## wurtzite-type AlN with boron substituted on 8.33% and lanthanum on 8.33% of the cation sites, no applied stress, one SQS realization with cell contents Al₄₀B₄La₄N₄₈
DFT (PBEsol) results
remark: the same calculation in r2SCAN+rVV10 missed its lab check
εxx^∞ (x ⊥ c): 5.27
high-frequency relative permittivity ε∞ along c: 5.35

## In-Zn-O in the amorphous phase (In:Zn at. ratio 1:5), O atom (neighbours Zn at 2.00 Å (which has 4 O), Zn at 2.04 Å (4 O), Zn at 2.16 Å (4 O), In at 2.19 Å (5 O); 2.37 Å from the defect) at interstitial H (charge 0; as H on metal; nearest metals Zn at 1.6 Å, Zn at 1.8 Å, In at 2.7 Å, Zn at 2.9 Å and Zn at 2.9 Å)
LAK on r²SCAN geometries results
remark: a learned potential made the glass; the structure isn't a minimum in HSE06; this form is never the stable one in HSE06
atomic s spin population ρs in the PAW sphere: 0.005 electrons
p component of the local spin magnetization in the PAW sphere: 0.116 electrons

## the reaction SiCl2* → SiCl* + Cl* on Si-terminated tetragonal MoSi2(112)
rev-vdW-DF2 results
remark: this method missed its lab check
forward barrier Ea,fwd, referenced to the adsorbed reactant: 0.29 eV
energy of the activated complex relative to the reactant in the gas phase: -1.85 eV

## gas-phase dissociative ionization e⁻ + LuMe2 → LuMe⁺ + CH3 + 2 e⁻
B2GP-PLYP-D3(BJ)//ωB97X-D3(BJ) results
remark: not checked against measurements
thermochemical onset at 0 K: 8.43 eV

## 4H-carborundum, carbon divacancy, C(k) and C(k) sites, total magnetization 1 μ_B (q = +1) and 0 μ_B (q = 0)
HSE06 hybrid DFT results
remark: such values missed their lab check
luminescence band width at 0 K for capture of an electron by the defect with charge +1: 0.40 eV
FWHM at 0 K of the luminescence from hole capture by a centre of charge 0: 0.39 eV

## AlN(10-10), with one NH2 on each top Al and one H on each top N, after adsorbing 6.5 HF per nm², 0.93 nm^2 surface supercell
r²SCAN+rVV10 results
valence band edge of the top half of the slab, referenced to the vacuum level: -5.71 eV
LUMO level of the upper half of the slab relative to vacuum: -0.72 eV

## InGaZnO₄ (indium gallium zinc oxide) (P2/m), Al replacing Zn neighboring N replacing O, Ga and Zn ordered in rows, charge +1, spin 1/2, on the O site with 2 Ga and 2 Zn at a mean 2.03 Å, about Cs symmetry, nucleus: In with 6 O at 2.15 to 2.23 Å, 3.19 Å from the atom with the most spin
HSE06 hybrid DFT results
remark: the isotropic part lacks core polarization
¹¹⁵In hyperfine A-tensor eigenvalue with the smallest absolute value: -20.0 MHz
intermediate-magnitude principal value of the ¹¹⁵In hyperfine tensor: -20.0 MHz
¹¹⁵In HFC tensor principal value of greatest magnitude: -21.2 MHz

## Nb grown pseudomorphically on Ru(0001)
r²SCAN+rVV10 results
remark: this method missed its lab check on wetting
layer 1 addition energy per atom, relative to the equilibrium bulk metal (negative: wets): 0.12 eV
formation energy per atom of monolayer 2 relative to the unstrained bulk metal: 0.31 eV
formation energy per atom of monolayer 3 relative to the unstrained bulk metal: 0.42 eV
γ(1 ML/substrate) − γ(bare substrate), with μ_metal = E_bulk: 0.31 J m⁻²
adsorption energy per atom of the first monolayer, free-atom reference (positive = exothermic): 6.64 eV
ΔE_bury per atom (first ML beneath one substrate layer): 0.01 eV

## gaseous AlF3(thf), name: trifluoro(tetrahydrofuran)aluminium
binary-encounter-Bethe (BEB) theory on Hartree-Fock orbitals with an ωB97M-V threshold results
remark: not checked against measurements
total electron-impact ionization cross section at the peak: 14.8 Å²
electron energy at which the ionization cross section peaks: 96 eV

## the second transition state in the aqueous cleavage of the Si-C bond of SiF3-CH3 (a cluster model of a low-k organosilicate) by HF2⁻, 2 further explicit waters, etchant at 1 mol/L, associative path; at this point: Si-F forms and H transfer
B3LYP-D4/C-PCM results
r(Si–C_leaving): 1.890 angstrom
absolute value of the imaginary frequency: 239 cm⁻¹
r(Si–F, forming): 2.083 angstrom
angle between the forming bond and the leaving-group bond: 179 °

## CaTiO₃ perovskite with 2 H_i and 1 V_Ca per 8 f.u., most favorable arrangement found, cell and ions relaxed, space group P1, pseudo-cubic axes with a ≤ b ≤ c, monodomain fixed-strain response at 0 K
r²SCAN+rVV10 with PBEsol's Born charges and ε∞ results
remark: this method missed its lab check; the cell is polar, so this may be a frozen ferroelectric's response; r2SCAN+rVV10 overestimates undoped CaTiO3's permittivity
avg. static dielectric constant κ: 86.5
total (electronic + ionic) dielectric constant along a: 138
εb(0): 82.5
static permittivity parallel to the c axis: 39.0

## cubic dysprosium(III) oxide, N at an interstitial site, using elemental reference phases for the atomic chemical potentials
HSE06 hybrid DFT results
remark: a lower state may be missing; the guest may have taken a host atom's site; the guest's 4f shell is frozen; not checked against measurements
E_f(q = -3, EF = E_VBM): 14.11 eV

## AlHF₂_ads → AlHF_ads + F_ads on aluminum-terminated RuAl(100)
optB88-vdW//rev-vdW-DF2 results
remark: this method puts whole depositions too far uphill
reaction energy relative to isolated adsorbed species, without coadsorbate interactions: 0.49 eV

## pristine W(110), reaction AcOH → C2H3O2* + H* (by C-H scission; AcOH = acetic acid), 10 Pa gas pressure, 1.13 nm² cell
transition-state theory on optB88-vdW//r²SCAN+rVV10 results
remark: r2SCAN+rVV10 missed its lab check on sticking probabilities; the adsorbed molecule has a nearly broken bond
log10 of the surface reaction rate constant relative to the adsorbed state, k in s⁻¹, T = 250 °C: 4.6

## amorphous In2O3, O atom (neighbours In at 2.16 Å (which has 5 O), In at 2.20 Å (5 O), In at 2.22 Å (5 O), In at 2.28 Å (6 O); 2.6 Å from the defect) at an O vacancy (charge +2; the missing O was bonded to 3 In; nearest metals In at 2.2 Å, In at 2.6 Å, In at 2.7 Å, In at 3.4 Å and In at 3.7 Å)
r2SCAN meta-GGA results
remark: such values missed their lab check; a learned potential made the glass; includes a lasting rearrangement of the glass; the sign means little, as η is near 1
¹⁷O QCC (C_Q): 2.52 MHz
ηQ: 0.94

## a-InGaZnO (In:Ga:Zn = 5:1:6), O atom (bonded to 1 In and 2 Zn; 2.98 Å from the defect) at interstitial H (charge +1; as a hydroxyl; nearest metals Zn at 2.4 Å, Zn at 2.5 Å, In at 2.5 Å, Zn at 2.5 Å and Ga at 2.6 Å)
HSE06 on r²SCAN geometries results
remark: such values missed their lab check; a learned potential made the glass; the sign means little, as η is near 1
¹⁷O QCC (C_Q): -2.27 MHz

## bare Ge(100) in the p(2×2) buckled-dimer reconstruction, Hf atom (in C9H24HfN3; bonded to 3 N, and to 2 Ge of the surface) of the adsorbed product of the step Hf(NEtMe)4 → Hf(NEtMe)3* + NEtMe*, adsorbed at a surface density of 0.78 × 10¹⁴ per cm²
r²SCAN ΔSCF on r²SCAN+rVV10 geometries results
remark: not checked against measurements; the product may have lower forms; less sure, as electrons probably drifted into a level that the hole pulls down; less sure for a transition metal in a compound
Hf 4f7/2 core-level shift with respect to Hf bound to 4 N in gas-phase TEMAH: 0.59 eV
final-state (screening) part of the Hf 4f7/2 shift (relative to Hf bonded to 4 N in gaseous Hf(NEtMe)4): -2.34 eV

## aqueous-phase reaction in which H₂O₂ oxidizes the Ge-H bond of a Ge(SiH₃)₃-H cluster used to model SiGe, single-step oxidation in 1 M etchant, 3 extra water molecules treated explicitly
ωB97M-V/SMD//B3LYP-D4 results
remark: this method missed its lab check; probably too high, as this functional overestimates saddles with a long O-O bond
relative Gibbs free energy of the TS (separated reactants = 0, 25 °C, forms Ge-O and H-O, breaks Ge-H and O-O, transfers 4 H): 161.7 kJ/mol

## the reaction CCHCHO* → CHCHC* + O* on Ir(111)
RPBE//rev-vdW-DF2 results
remark: not checked against measurements
reaction energy relative to isolated adsorbed species, without coadsorbate interactions: 0.44 eV

## gas-phase WBr homolysis to W and Br
r²SCAN-D4//ωB97X-D3(BJ) results
remark: not checked against measurements; a ground state's spin is unsure
bond dissociation energy D_0: 3.64 eV

## the aqueous conversion of [Ni(C2H8N2)(OH)(H2O)3]⁺ (octahedral, triplet, ligand bound by 2 amine N) to [Ni(C2H8N2)(OH)(H2O)]⁺ (square planar, singlet, ligand bound by 2 amine N), balanced by liquid water; ligand, in any protonation state: ethylenediamine
ωB97M-V/SMD//B3LYP-D4 with no outer waters results
remark: not checked against measurements
ΔG° at 25 °C: 39.5 kJ/mol

## polar tetragonal (P4mm) PbTiO₃(001) slab between the (001) faces of two short-circuited platinum electrodes, 16 cation planes thick, ending in TiO2 below and PbO above, fcc Pt strained to fit the film, abrupt single-domain model
PBEsol on r²SCAN+rVV10 geometries results
remark: not checked against measurements
excess energy of the P↑ state over the P↓ state: -0.95 J m⁻²

## the reactant complex of the gas-phase protolysis SiBr4 + N2H4 → SiBr3NHNH2 + HBr, singlet
ωB97X-D3(BJ) results
separation of the hydrogen and bromine atoms between which the reaction forms a bond: 2.64 angstrom
bond order (Mayer) of the H–Br bond formed on going from reactants to products: 0.04

## the gas-phase ion-pair formation e⁻ + GeI → Ge⁺ + I⁻ + e⁻
ωB97M-V//ωB97X-D3(BJ) results
remark: not checked against measurements
thermochemical onset at 0 K: 7.51 eV

## polar orthorhombic (Pca21) ZrO2 with Y on 6.25% of the cation sites and compensating vacancies on 1.56% of the O sites, (001) film at -3% biaxial strain, one quasi-random Zr30Y2O63 cell
DFT-LDA results
remark: not checked against measurements
⟨ε^S⟩, static relative permittivity: 24.5
ε⊥ (static, normal to the film plane, fixed strain): 30.1
mean high-frequency relative permittivity: 5.42
clamped static relative permittivity along a (long axis): 19.5
ε22(0), electronic plus ionic, at fixed strain: 23.9
εcc(0) at fixed strain, c being the polar axis: 30.1

## reaction C6H6* → cyclo[CCHCHCHCHCH]* + H* on Si-terminated C49-TiSi2(021) (axes a < c < b)
optB88-vdW//rev-vdW-DF2 results
remark: the same calculation in rev-vdW-DF2 missed its lab check
forward barrier Ea,fwd, referenced to the adsorbed reactant: 1.25 eV
energy of the activated complex relative to the reactant in the gas phase: 0.67 eV

## gas-phase reaction SiH2(NHtBu)2 → SiH(NHtBu)2 + H
ωB97M(2)//PBE0-D3(BJ) results
BDE at 298 K: 394.7 kJ/mol

## Si-site-doped SiGe (F-43m) with 8.7×10²⁰ In atoms per cm³ (3.7% of that sublattice), ordered alloy, periodically repeated neutral dopants, lattice constants fixed at the undoped r2SCAN values, no SOC
TASK on r²SCAN geometries results
remark: not checked against measurements
L-valley energy relative to the conduction band minimum in the undoped host: 0.541 eV
dopant-induced change in the L-valley offset from the conduction band edge: 0.002 eV

## SiOCH model surface of methylated a-SiO₂ (2.8 Si-CH₃/nm², 1.4 OH/nm²), reaction O-H* + Ru(tmm)(CO)3 → O-Ru(CO)3(tmm·H)* (Ru(tmm)(CO)3 = tricarbonyl(trimethylenemethane)ruthenium) at a full inhibitor layer of 1,3-dimethylimidazol-2-ylidene (bound by IMe + H* → C5H9N2*; 0.7 per nm²), simulation cell cross-section 1.45 nm²
optB88-vdW//r²SCAN+rVV10 results
remark: not checked against measurements; from a constrained structure, not a true saddle; one patch of a glass that a learned potential made; the slab may have a lower form; the true top may be higher
transition-state level, with the zero of energy at the separated reactants: 0.24 eV
activation barrier from the adsorbed state: 0.93 eV
change in transition-state energy due to the inhibitor (inhibited − uninhibited, most favorable site on each): 0.01 eV

## reaction Mo(CH2CHCH2)Cp(CO)2* → MoCp(CO)2* + CH2CHCH2* on Mo(321)
harmonic transition-state theory on rev-vdW-DF2 results
remark: this method missed its lab check on barriers; the barrier may be far too high, as the path may not begin at the reactant's lowest pose; no saddle was found on the path
log10(kf/s⁻¹) at 200 °C: 1.9
log10(kf/s⁻¹) at 300 °C: 4.1
log10(kf/s⁻¹) at 400 °C: 5.6
log10 of the reverse reaction rate per site in s⁻¹ at unit coverages and 300 °C: -6.0
log10 of the reaction probability per gas-surface collision at 300 °C: 0.0

## surface reaction N₂H₄* → NH₂NH* + H* over Rh(111) in the presence of 1.3 adsorbed acac groups per nm², 1.57 nm² cell, acac: acetylacetonate
harmonic transition-state theory on RPBE//rev-vdW-DF2 results
remark: any barrier to entering the layer is left out
log10 of the reactive sticking probability at 300 °C, assuming no blocking by the layer: -5.4

## HCl(ads) on clean Ag(111), associative (non-dissociative) adsorption at 0.87 nm⁻²
r²SCAN+rVV10 results
surface deformation energy: 0.00 eV
adsorbate preparation energy: 0.01 eV
interaction energy between the distorted adsorbate and distorted surface: -0.25 eV
ΔEc,nl on adsorption (nonlocal dispersion term): -0.14 eV
zero-point vibrational energy difference upon adsorption: 0.01 eV
maximum harmonic frequency of the adsorbate: 2694 cm⁻¹